Relaxed structures from a DFT study of an ordered monolayer of the silanetriol C11H27NO3Si (O-H* + R-Si(OH)3 → O-Si(OH)2R* + H2O, R = 11-aminoundecyl) on 4H-SiC(0001), with one OH on each top Si atom

They can include metastable forms, forms that only their symmetry keeps from distorting, and reference structures, such as a clean host or a free molecule. Many lattices were held, and may come from another functional. Learned potentials proposed many of the starting structures, and made any amorphous part.

A slab (42 C, 60 H, 2 N, 9 O and 22 Si atoms), relaxed in rev-vdW-DF2 with the first 15 atoms held:
135
Lattice="-5.3259 -6.1498 0 2.663 -4.6124 0 0 0 48" pbc="T T F"
H -2.663 -7.687 1
H 0 -6.149 1
H -2.663 -4.612 1
H 0 -3.075 1
H 0 0 1
C -2.663 -7.687 2.098
C 0 -6.15 2.098
C -2.663 -4.612 2.098
C 0 -3.075 2.098
C 0 0 2.098
Si -1.775 -9.225 2.729
Si -1.775 -6.15 2.729
Si 0.888 -4.612 2.729
Si -1.775 -3.075 2.729
Si 0.888 -1.538 2.729
C -1.774 -9.227 4.623
C -1.775 -6.151 4.626
C 0.887 -4.613 4.624
C -1.775 -3.074 4.626
C 0.887 -1.536 4.625
Si -2.663 -7.692 5.255
Si 0.001 -6.149 5.263
Si -2.662 -4.613 5.259
Si 2.661 -4.61 5.262
Si 0.002 -3.075 5.258
C -2.664 -7.696 7.14
C -2.663 -4.613 7.15
C 0.004 -3.075 7.147
C 0.001 -6.148 7.158
C 2.66 -4.609 7.157
Si -0.896 -7.688 7.787
Si -3.546 -6.163 7.776
Si -0.887 -4.602 7.793
Si 1.77 -3.068 7.808
Si -0.878 -1.544 7.792
C -0.896 -7.687 9.684
C -3.546 -6.176 9.658
C -0.891 -4.598 9.698
C 1.765 -3.064 9.727
C -0.871 -1.547 9.691
Si -5.319 -6.149 10.27
Si 0.01 -6.144 10.263
Si -2.682 -4.633 10.257
Si -2.651 -7.685 10.365
Si -0.005 -3.079 10.383
O -5.229 -6.102 11.931
O 0.227 -6.126 11.877
O -2.851 -4.861 11.882
O -2.582 -7.702 12.032
O 0.003 -3.131 12.061
H -4.383 -5.658 12.22
H -0.487 -6.022 12.561
H -2.55 -4.186 12.568
H 1.979 -5.295 13.075
Si -0.519 -2.849 13.592
Si -2.445 -7.428 13.651
O -2.036 -3.506 13.794
O -1.264 -6.249 13.938
O -0.726 -1.248 13.918
H 0.01 -7.414 14.122
H -4.666 -7.006 14.32
H -1.619 -5.386 14.251
O -3.695 -6.763 14.395
H -2.595 -9.686 14.494
H -3.615 -4.629 14.483
C -1.933 -8.844 14.712
H 0.407 -4.692 14.887
C 0.286 -3.615 15.079
H 1.288 -3.244 15.271
C -1.987 -8.512 16.218
H -1.601 -3.505 16.245
H -1.316 -7.659 16.446
C -0.509 -3.423 16.393
H -2.997 -8.166 16.507
H -4.817 -5.993 16.728
H -0.326 -2.409 16.797
H -3.189 -5.357 16.895
H -0.366 -5.48 17.013
C -4.253 -5.106 17.076
C -0.054 -4.487 17.397
H 1.052 -4.512 17.408
C -1.83 -9.539 18.576
H -2.9 -9.315 18.757
C -0.547 -4.33 18.833
H -1.271 -8.657 18.949
H -4.61 -7.051 18.946
H -1.651 -4.255 18.858
H -3.006 -6.364 19.207
H -0.524 -6.442 19.279
H -0.163 -3.382 19.259
C -4.085 -6.17 19.368
H 1.014 -5.628 19.564
C -0.081 -5.511 19.686
C -4.363 -6.096 20.87
H 2.543 -4.404 21.043
C -0.401 -5.417 21.176
H 0.926 -2.087 21.177
H -1.493 -5.311 21.325
H -3.859 -5.205 21.297
H -2.814 -7.502 21.415
H -0.355 -7.552 21.512
C -3.894 -7.35 21.609
H 0.054 -4.499 21.598
H -1.466 -2.138 21.759
C 0.109 -6.64 21.939
C -4.13 -7.32 23.12
H 0.115 -1.042 23.328
C -0.15 -6.604 23.443
H 1.192 -3.315 23.397
H -2.545 -8.717 23.573
H -1.237 -6.503 23.63
H -3.63 -6.431 23.552
H -2.746 -4.134 23.707
C -3.616 -8.58 23.818
H 0.315 -5.697 23.879
H -1.198 -3.33 23.976
C -2.286 -3.233 24.162
C -3.78 -8.568 25.339
H -2.221 -10.027 25.648
H 1.467 -4.556 25.616
H 0.477 -2.282 25.602
C -2.555 -3.233 25.666
H -3.241 -7.703 25.77
H -0.976 -7.715 25.845
H -2.514 -5.384 25.802
C 2.069 -3.697 25.986
H 0.602 -6.979 26.146
H -0.995 -4.605 26.277
C -2.094 -4.513 26.357
N -3.237 -9.736 27.452
N -2.454 -4.492 27.778
H 1.147 -3.386 27.804
H -3.476 -4.475 27.882
H 2.365 -4.478 27.872
H -2.118 -5.336 28.249

A slab (42 C, 60 H, 2 N, 9 O and 22 Si atoms), relaxed in rev-vdW-DF2 with the first 15 atoms held:
135
Lattice="-5.3259 -6.1498 0 2.663 -4.6124 0 0 0 48" pbc="T T F"
H -2.663 -7.687 1
H 0 -6.149 1
H -2.663 -4.612 1
H 0 -3.075 1
H 0 0 1
C -2.663 -7.687 2.098
C 0 -6.15 2.098
C -2.663 -4.612 2.098
C 0 -3.075 2.098
C 0 0 2.098
Si -1.775 -9.225 2.729
Si -1.775 -6.15 2.729
Si 0.888 -4.612 2.729
Si -1.775 -3.075 2.729
Si 0.888 -1.538 2.729
C -1.776 -9.223 4.625
C -1.775 -6.151 4.625
C 0.888 -4.613 4.626
C -1.775 -3.076 4.626
C 0.888 -1.538 4.622
Si -2.666 -7.685 5.263
Si -5.323 -6.151 5.255
Si 0.001 -6.151 5.261
Si -2.664 -4.616 5.258
Si 0.001 -3.075 5.261
C -5.321 -6.152 7.141
C -2.666 -4.618 7.147
C -2.669 -7.684 7.158
C 0.001 -6.151 7.154
C 0.003 -3.073 7.153
Si -3.54 -9.238 7.787
Si -0.89 -7.697 7.782
Si -3.561 -6.144 7.81
Si -0.893 -4.609 7.785
Si -0.882 -1.527 7.791
C -3.531 -9.246 9.678
C -0.892 -7.706 9.673
C -3.564 -6.139 9.731
C -0.892 -4.604 9.683
C -0.884 -1.524 9.692
Si -2.666 -7.691 10.27
Si -0.013 -6.163 10.257
Si -2.652 -4.608 10.34
Si 0.02 -3.066 10.257
Si -0.01 -0.011 10.413
O -2.742 -7.725 11.932
O -0.128 -6.367 11.867
O 0.283 -3.009 11.884
O -2.569 -4.63 12
O -0.024 -0.085 12.101
H -3.542 -8.224 12.251
H 0.077 -5.669 12.554
H -0.45 -2.904 12.554
H -1.715 -7.505 13.064
Si -2.582 -4.105 13.542
Si 2.19 -4.601 13.705
O 0.566 -5.008 13.844
O -1.209 -7.78 13.904
O -1.296 -3.078 13.861
H 0.009 -4.234 14.115
H -1.633 -2.206 14.177
O -3.155 -9.257 14.318
H -2.348 -8.656 14.323
H -2.792 -6.324 14.584
H 0.543 -2.079 14.677
H -1.278 -5.589 14.917
C -2.352 -5.365 14.86
C 0.26 -1.09 15.03
H -4.125 -6.805 15.368
H 1.009 -6.107 16.093
H -3.932 -4.889 16.301
C -2.827 -4.932 16.259
C -0.603 -1.224 16.31
H -2.477 -3.909 16.499
H -0.07 -3.275 16.734
H 2.009 -4.861 16.833
H -2.458 -6.951 16.923
C 0.004 -2.288 17.234
C -2.298 -5.921 17.3
H 1.09 -2.097 17.34
H -1.198 -5.808 17.371
H -1.706 -2.567 18.548
H -4.013 -5.929 18.623
C -0.617 -2.379 18.63
C -2.913 -5.814 18.694
H -0.117 -4.455 18.972
H -2.734 -4.806 19.117
H -0.514 -1.404 19.146
H -2.496 -7.878 19.159
C 0.035 -3.479 19.473
H 1.132 -3.319 19.486
C -2.338 -6.883 19.622
H -1.239 -6.756 19.677
H -1.564 -3.732 20.919
C -0.467 -3.571 20.915
H -4.006 -7.038 20.999
C -2.907 -6.897 21.039
H 0.039 -5.658 21.19
H -2.452 -8.979 21.399
H -0.3 -2.604 21.429
H -2.741 -5.913 21.519
C 0.215 -4.692 21.703
H 1.313 -4.537 21.677
C -2.274 -8 21.887
H -1.174 -7.864 21.886
H -1.334 -4.963 23.196
C -0.238 -4.804 23.159
H -3.865 -8.208 23.342
C -2.767 -8.06 23.331
H 0.259 -6.897 23.418
H -2.261 -10.141 23.617
H -0.053 -3.843 23.677
H -2.588 -7.085 23.825
H 1.563 -5.784 23.845
C 0.467 -5.931 23.917
C -2.092 -9.175 24.131
H -3.658 -4.403 24.115
C 0.074 -6.015 25.392
H -1.015 -6.2 25.481
C -2.564 -9.284 25.581
H 1.669 -3.311 25.602
H -4.589 -6.727 25.738
H -2.069 -3.479 25.71
H 0.261 -5.044 25.886
H -0.742 -2.337 26.004
H -2.4 -8.329 26.116
C -1.828 -2.487 26.149
C -4.522 -5.794 26.341
H -3.444 -5.555 26.414
N 0.567 -7.012 27.592
N -5.046 -5.938 27.704
H 2.034 -4.879 27.701
H -0.41 -7.254 27.789
H -1.524 -3.075 28.106
H -4.425 -6.527 28.264

A slab (42 C, 60 H, 2 N, 9 O and 22 Si atoms), relaxed in rev-vdW-DF2 with the first 15 atoms held:
135
Lattice="-5.3259 -6.1498 0 2.663 -4.6124 0 0 0 48" pbc="T T F"
H -2.663 -7.687 1
H 0 -6.149 1
H -2.663 -4.612 1
H 0 -3.075 1
H 0 0 1
C -2.663 -7.687 2.098
C 0 -6.15 2.098
C -2.663 -4.612 2.098
C 0 -3.075 2.098
C 0 0 2.098
Si -1.775 -9.225 2.729
Si -1.775 -6.15 2.729
Si 0.888 -4.612 2.729
Si -1.775 -3.075 2.729
Si 0.888 -1.538 2.729
C -1.779 -9.226 4.626
C -1.774 -6.155 4.624
C 0.889 -4.608 4.625
C -1.773 -3.079 4.624
C 0.885 -1.536 4.624
Si 0.008 -6.15 5.249
Si -2.669 -7.689 5.262
Si -2.666 -4.619 5.253
Si 0.001 -3.07 5.265
Si -0.001 -0.001 5.266
C 0.012 -6.148 7.129
C -2.67 -4.621 7.139
C -2.672 -7.692 7.157
C 0.002 -3.068 7.162
C 0 -0.006 7.163
Si -0.883 -7.678 7.752
Si -3.559 -6.155 7.811
Si -0.888 -4.62 7.756
Si 1.78 -3.092 7.812
Si -0.89 -1.531 7.821
C -0.877 -7.669 9.615
C -0.886 -4.624 9.629
C -3.55 -6.156 9.74
C 1.785 -3.106 9.727
C -0.891 -1.531 9.752
Si -2.647 -4.58 10.219
Si -2.627 -7.713 10.271
Si -0.03 -6.14 10.326
Si -0.002 -3.104 10.263
Si -5.307 -6.17 10.458
O -2.323 -7.859 11.872
O -2.568 -4.297 11.873
O -0.023 -3.274 11.915
O -0.207 -6.055 11.962
O -5.233 -6.221 12.126
H -0.749 -8.432 12.159
H -0.923 -3.533 12.238
H -2.996 -8.048 12.613
H -2.796 -5.364 12.989
H 0.691 -2.591 13.106
Si -0.204 -6.172 13.602
O -4.064 -8.146 13.687
Si -4.613 -6.557 13.666
O -3.134 -5.85 13.786
O -1.272 -1.872 13.89
O -0.968 -7.501 14.204
H -1.929 -7.303 14.295
H -1.641 -4.272 14.287
H 0.099 -3.934 14.435
C -0.68 -4.688 14.603
H -1.084 -2.342 14.723
H 1.849 -3.641 14.986
C -2.732 -10.55 15.261
H 2.039 -5.206 15.76
H -3.808 -4.548 15.813
C -0.761 -4.961 16.118
H -1.595 -5.651 16.335
C -4.458 -5.292 16.296
H 0.157 -5.452 16.488
H -0.181 -2.925 16.531
H -1.941 -3.214 16.58
H -3.792 -6.056 16.744
H -3.313 -8.507 16.917
C -0.959 -3.642 16.87
C -2.625 -9.234 17.395
H 2.053 -3.841 17.88
H -1.169 -7.751 17.987
C -0.877 -3.722 18.392
C -1.816 -8.51 18.467
H -0.284 -1.659 18.619
H 0.637 -6.538 18.749
H 0.099 -4.15 18.685
H -1.649 -4.416 18.775
H -3.375 -7.115 19.02
H -3.799 -4.616 18.967
C -1.044 -2.347 19.039
C -2.697 -7.837 19.519
H -3.351 -8.6 19.983
H -1.25 -6.36 20.15
C -1.911 -7.116 20.613
C -0.929 -2.348 20.562
H 2.321 -4.886 20.739
H 0.58 -5.158 20.872
H 0.055 -2.758 20.857
H -1.686 -3.033 20.989
H -1.241 -7.842 21.116
H -3.464 -5.712 21.164
C 1.563 -5.569 21.171
C -2.795 -6.442 21.661
H -3.456 -7.201 22.12
H -1.325 -4.99 22.294
C 1.672 -5.552 22.694
C -1.999 -5.735 22.757
H -3.043 -9.636 22.887
H 0.537 -3.738 22.973
H -0.012 -1.356 22.996
H 0.908 -6.23 23.121
H -1.34 -6.472 23.259
H -3.533 -4.312 23.311
C 1.506 -4.16 23.3
C -2.866 -5.044 23.809
H -3.528 -5.792 24.286
H -1.376 -3.596 24.394
C 1.565 -4.137 24.828
C -2.04 -4.336 24.88
H -3.115 -8.235 25.046
H 0.46 -2.289 24.987
H 0.769 -4.79 25.234
H 2.525 -4.555 25.185
H -0.95 -7.575 25.449
H -1.378 -5.064 25.385
C 1.383 -2.728 25.403
C -2.87 -3.626 25.944
H -1.595 -2.081 26.441
H -3.446 -4.374 26.517
N -1.997 -2.91 26.889
N 1.298 -2.619 26.861
H 0.435 -3.065 27.192
H -3.24 -9.249 27.305
H 0.124 -7.178 27.686

A slab (23 C, 31 H, 1 N, 5 O and 13 Si atoms), relaxed in rev-vdW-DF2 with the first 9 atoms held:
73
Lattice="-2.663 -4.6124 0 2.663 -4.6124 0 0 0 48" pbc="T T F"
H 0 -6.149 1
H 0 -3.075 1
H 0 0 1
C 0 -6.15 2.098
C 0 -3.075 2.098
C 0 0 2.098
Si 0.888 -4.612 2.729
Si -1.775 -3.075 2.729
Si 0.888 -1.538 2.729
C 0.888 -4.612 4.625
C -1.774 -3.075 4.625
C 0.887 -1.537 4.626
Si 0 -9.223 5.26
Si 0 -6.15 5.257
Si 0 -3.075 5.261
C 0 -6.151 7.147
C 0.001 -9.221 7.153
C 0 -3.076 7.156
Si -0.886 -7.682 7.797
Si 1.773 -6.146 7.786
Si -0.886 -4.62 7.793
C -0.884 -7.678 9.707
C 1.776 -6.145 9.678
C -0.883 -4.625 9.694
Si 0.021 -6.151 10.347
Si -2.66 -4.613 10.294
Si -0.001 -3.074 10.283
O -0.029 -3.11 11.947
O 0.148 -6.195 11.986
O -2.526 -4.567 11.957
H -0.911 -3.432 12.254
H 1.998 -4.435 12.538
H 0.642 -1.138 13.265
Si 0.123 -6.034 13.643
H 0.571 -3.76 13.872
O -1.472 -6.022 14.037
O 0.972 -4.645 13.999
H -1.799 -3.709 14.228
C 0.928 -7.329 14.697
H -0.67 -2.46 14.826
H -0.836 -7.533 15.964
C 0.256 -7.442 16.088
H -1.933 -4.925 16.173
H 0.428 -6.518 16.672
C -1.905 -4.056 16.855
H -0.841 -3.918 17.136
H 1.52 -4.448 17.792
H 0.324 -1.892 17.971
C -0.077 -8.999 18.092
C 0.33 -1.097 18.742
H -0.017 -8.179 18.833
H -1.285 -5.643 19.097
H 1.043 -6.2 19.53
H -0.142 -3.63 19.757
C -0.577 -1.515 19.898
C -0.175 -2.844 20.537
H 2.077 -5.334 20.67
H 0.859 -2.764 20.927
H 0.526 -8.007 21.258
H -0.594 -5.382 21.548
C -1.11 -3.287 21.661
C -0.687 -4.598 22.324
H -1.174 -2.488 22.424
H 0.325 -4.479 22.759
H 0.006 -0.61 22.98
H -1.053 -7.157 23.275
C -1.648 -5.08 23.412
C -1.191 -6.392 24.06
H -1.758 -4.309 24.199
H -0.196 -6.238 24.519
H -0.338 -2.526 24.689
N 0.588 -2.345 25.086
H 0.446 -1.668 25.84

A slab (23 C, 31 H, 1 N, 5 O and 13 Si atoms), relaxed in rev-vdW-DF2 with the first 9 atoms held:
73
Lattice="-2.663 -4.6124 0 2.663 -4.6124 0 0 0 48" pbc="T T F"
H 0 -6.149 1
H 0 -3.075 1
H 0 0 1
C 0 -6.15 2.098
C 0 -3.075 2.098
C 0 0 2.098
Si 0.888 -4.612 2.729
Si -1.775 -3.075 2.729
Si 0.888 -1.538 2.729
C -1.775 -6.148 4.624
C 0.887 -4.612 4.625
C -1.775 -3.075 4.625
Si 0 -6.15 5.262
Si 2.661 -4.612 5.26
Si 0.001 -3.073 5.257
C 0.002 -3.071 7.145
C 0 -6.15 7.156
C 2.661 -4.611 7.151
Si -0.887 -4.604 7.782
Si 1.772 -3.077 7.798
Si -0.884 -1.539 7.794
C -0.886 -4.598 9.666
C 1.772 -3.079 9.71
C -0.883 -1.543 9.7
Si 0.001 -6.136 10.27
Si -2.651 -4.617 10.31
Si -0.004 -3.078 10.344
O -0.019 -6.007 11.936
O -2.433 -4.628 11.952
O -0.037 -3.1 11.989
H -0.774 -5.405 12.184
H 2.302 -5.057 12.633
H -0.441 -7.21 13.135
Si 0.09 -2.924 13.63
O -0.961 -7.444 13.948
O -0.601 -1.45 14.019
H 1.128 -6.104 14.298
H -0.651 -5.201 14.265
C -0.668 -4.206 14.734
H -1.744 -3.991 14.861
H 1.125 -4.382 15.97
C 0.031 -4.305 16.109
H -0.431 -6.409 16.23
H -0.135 -3.379 16.695
C -0.454 -5.526 16.897
H -1.519 -5.393 17.173
H 1.447 -5.886 17.855
H 0.023 -7.963 18.033
C 0.377 -5.836 18.142
C -0.023 -7.159 18.795
H 0.297 -5.011 18.876
H -1.084 -7.108 19.113
H -0.756 -2.977 19.665
H -2.159 -5.066 19.82
C 0.847 -7.55 19.987
C -2.207 -4.282 20.6
H 0.797 -6.76 20.761
H 2.058 -4.242 20.919
H -0.279 -4.738 21.462
H 0.959 -2.204 21.599
C -1.337 -4.693 21.787
C -1.738 -6.04 22.387
H -1.383 -3.916 22.574
H -0.133 -1.38 22.715
H 0.196 -6.525 23.247
H 1.444 -3.972 23.332
C -0.863 -6.47 23.564
C 1.387 -3.212 24.13
H -0.916 -5.699 24.358
H 0.322 -3.168 24.445
N -0.364 -8.249 25.208
H 2.04 -4.57 25.539
H -0.459 -7.62 26.01

A slab (23 C, 31 H, 1 N, 5 O and 13 Si atoms), relaxed in rev-vdW-DF2 with the first 9 atoms held:
73
Lattice="-2.663 -4.6124 0 2.663 -4.6124 0 0 0 48" pbc="T T F"
H 0 -6.149 1
H 0 -3.075 1
H 0 0 1
C 0 -6.15 2.098
C 0 -3.075 2.098
C 0 0 2.098
Si 0.888 -4.612 2.729
Si -1.775 -3.075 2.729
Si 0.888 -1.538 2.729
C -1.775 -6.148 4.625
C 0.887 -4.612 4.625
C -1.775 -3.075 4.625
Si 0 -6.151 5.262
Si 2.661 -4.611 5.261
Si 0.002 -3.073 5.257
C 0.003 -3.071 7.146
C 0 -6.151 7.155
C 2.66 -4.611 7.154
Si -0.886 -4.605 7.779
Si 1.771 -3.075 7.802
Si -0.885 -1.541 7.796
C -0.887 -4.596 9.659
C 1.769 -3.069 9.719
C -0.883 -1.54 9.703
Si 0.001 -6.124 10.28
Si -2.653 -4.609 10.296
Si -0.011 -3.078 10.355
O -0.045 -5.971 11.944
O -2.494 -4.693 11.946
O -0.073 -3.125 11.997
H -0.799 -5.366 12.18
H -0.221 -8.619 12.581
H -0.307 -6.979 13.299
H -0.462 -0.958 13.521
Si 0.214 -3.053 13.64
O -0.777 -7.728 13.757
O -0.449 -1.664 14.197
H -0.181 -5.384 14.295
C -0.404 -4.405 14.735
H -1.5 -4.329 14.828
H 1.347 -4.39 16.036
C 0.248 -4.408 16.137
H -0.024 -6.54 16.232
H -0.036 -3.499 16.701
C -0.155 -5.671 16.905
H -1.237 -5.632 17.144
H 1.732 -5.927 17.921
H 0.375 -8.062 18.077
C 0.653 -5.923 18.177
C 0.289 -7.256 18.833
H 0.514 -5.095 18.898
H -0.779 -7.239 19.131
H -0.448 -3.023 19.741
H -1.826 -5.137 19.878
C -1.515 -3.003 20.044
C -1.889 -4.353 20.658
H 1.068 -6.822 20.811
H 2.373 -4.328 20.97
H 0.041 -4.786 21.531
H 1.299 -2.268 21.653
C -1.02 -4.753 21.85
C -1.411 -6.106 22.444
H -1.079 -3.978 22.637
H 0.192 -1.458 22.764
H 0.521 -6.581 23.316
H 1.782 -4.038 23.379
C -0.54 -6.535 23.625
C 1.713 -3.282 24.181
H -0.605 -5.768 24.423
H 0.645 -3.246 24.485
N -0.046 -8.32 25.266
H 2.355 -4.641 25.594
H -0.147 -7.691 26.068

A slab (50 C, 64 H, 2 N, 11 O and 30 Si atoms), relaxed in rev-vdW-DF2 with the first 21 atoms held:
157
Lattice="-7.9889 -7.6873 0 2.663 -4.6124 0 0 0 48" pbc="T T F"
H -5.326 -9.224 1
H -2.663 -7.687 1
H -5.326 -6.15 1
H 0 -6.149 1
H -2.663 -4.612 1
H 0 -3.075 1
H 0 0 1
C -5.326 -9.225 2.098
C -2.663 -7.687 2.098
C -5.326 -6.15 2.098
C 0 -6.15 2.098
C -2.663 -4.612 2.098
C 0 -3.075 2.098
C 0 0 2.098
Si -4.438 -10.762 2.729
Si -4.438 -7.687 2.729
Si -1.775 -6.15 2.729
Si -4.438 -4.612 2.729
Si 0.888 -4.612 2.729
Si -1.775 -3.075 2.729
Si 0.888 -1.538 2.729
C -4.437 -10.762 4.626
C -4.44 -7.688 4.625
C -1.777 -6.152 4.624
C -4.439 -4.612 4.625
C 0.889 -4.611 4.623
C -1.776 -3.076 4.625
C 0.888 -1.537 4.625
Si -5.325 -9.227 5.263
Si -7.987 -7.687 5.261
Si -2.666 -7.689 5.261
Si -5.324 -6.15 5.261
Si 0 -6.148 5.254
Si -2.664 -4.616 5.26
Si 0 -3.074 5.256
C 0 -6.144 7.14
C -0.002 -3.074 7.144
C -5.325 -9.229 7.157
C -7.986 -7.687 7.154
C -2.668 -7.691 7.153
C -5.321 -6.151 7.152
C -2.665 -4.617 7.153
Si -3.548 -9.235 7.801
Si -6.205 -7.684 7.793
Si -0.887 -7.681 7.774
Si -3.552 -6.156 7.806
Si -0.887 -4.607 7.785
Si 1.767 -3.078 7.793
Si -0.89 -1.539 7.785
C -3.545 -9.241 9.706
C -6.197 -7.684 9.689
C -0.885 -7.672 9.654
C -3.547 -6.156 9.726
C -0.888 -4.599 9.686
C 1.756 -3.08 9.698
C -0.893 -1.532 9.684
Si -5.328 -9.24 10.307
Si -7.979 -7.682 10.266
Si -2.646 -7.706 10.306
Si -0.01 -6.138 10.3
Si -2.66 -4.591 10.271
Si -0.023 -3.062 10.335
Si -5.323 -6.157 10.37
O -5.486 -9.382 11.936
O -2.501 -7.921 11.94
O -7.933 -7.687 11.937
O -2.72 -4.439 11.934
O -5.321 -6.188 12.025
O -0.131 -6.188 11.956
O -0.107 -3.029 11.982
H -3.513 -3.865 12.154
H -7.297 -8.346 12.308
H 0.303 -5.502 12.504
H -5.022 -8.825 12.616
H -2.721 -7.242 12.661
H -2.873 -5.48 13.103
H 1.804 -4.201 13.166
Si -4.887 -6.35 13.611
Si -0.019 -3.044 13.625
O -3.224 -6.222 13.694
O 1.137 -4.19 13.93
H -2.418 -3.038 13.878
O -5.11 -7.927 14.036
H -6.004 -8.316 14.229
O 0.53 -1.545 14.158
H -0.196 -0.96 14.477
H -3.038 -8.831 14.6
C -1.605 -3.351 14.554
H -1.734 -4.436 14.715
H -5.062 -10.327 14.942
C -2.93 -9.873 14.936
C -4.214 -10.331 15.645
H -1.223 -6.927 15.551
H -4.766 -5.257 15.675
H -1.491 -1.53 15.769
C -1.771 -2.593 15.887
H -6.771 -6.765 15.994
C -0.556 -7.224 16.385
H -4.408 -8.377 16.534
H -6.68 -9.427 16.605
H -3.513 -3.642 16.658
H -1.092 -3.001 16.659
C -4.536 -9.432 16.844
H -2.856 -5.856 17.109
H -0.417 -5.275 17.304
C -5.944 -9.604 17.412
H -3.788 -9.61 17.642
C -0.789 -6.287 17.568
H -6.1 -10.651 17.741
C -2.257 -6.183 17.982
H -0.343 -0.68 18.174
H -5.944 -7.619 18.266
H -2.642 -7.185 18.251
H -0.181 -6.613 18.434
C -6.227 -8.647 18.572
H -4.531 -4.712 18.703
H -2.071 -4.225 18.88
C 0.305 -0.954 19.031
C -2.476 -5.222 19.148
H 0.001 -1.978 19.323
H -5.57 -8.898 19.429
C -3.939 -5.075 19.565
H 0.621 -4.249 19.737
H -4.353 -6.07 19.82
H -4.947 -11.274 19.904
H -1.88 -5.562 20.017
C -7.947 -7.679 20.19
H -3.519 -8.203 20.342
H -1.048 -7.744 20.477
C 1.236 -4.551 20.607
C -4.125 -4.125 20.747
H 0.895 -5.573 20.873
H -7.326 -7.968 21.061
C -2.913 -8.566 21.195
H -1.121 -3.25 21.295
H -3.336 -9.55 21.477
H 1.3 -2.587 21.512
H -3.517 -4.479 21.601
C 0.958 -3.606 21.776
H -5.106 -7.04 21.954
H -2.623 -6.615 22.09
C -0.519 -3.572 22.167
C -3.056 -7.597 22.369
H -0.866 -4.592 22.419
H 1.564 -3.914 22.65
C -4.504 -7.38 22.817
H -0.153 -6.988 22.908
H -4.938 -8.344 23.138
H -0.462 -1.629 23.108
H -2.466 -7.965 23.23
C -0.82 -2.654 23.346
H -4.237 -5.524 23.67
N -2.249 -2.714 23.691
N -4.689 -6.413 23.907
H -0.245 -2.991 24.228
H 0.203 -6.718 24.486
H -4.217 -6.748 24.753
